{"formula": "cubic Al2CuPt", "sg": "Fm-3m", "xc": "r2SCAN", "elastic constant (C11) [GPa]": 188, "elastic constant (C12) [GPa]": 166, "elastic constant (C44) [GPa]": 103}